With DFT-LDA, we obtain for Cd5HgS5Se in Cm, monoclinic (remark: doubtful: it includes the strain energy of another functional's geometry) a formation energy from the elements of -0.57 eV per atom. With r2SCAN meta-GGA, we obtain for Hg2SnS2Te in I4/mmm, tetragonal (remark: doubtful) a formation energy from the elements of -0.09 eV per atom.